DFT results

Mo4W2C3Si3 (space group P321) | PBE | density of states within about 0.4 eV of the Fermi energy 0.448 states/eV per atom
ZrTi2N3 (space group P-3m1) | PBEsol | density of states within about 0.4 eV of the Fermi energy 0.371 states/eV per atom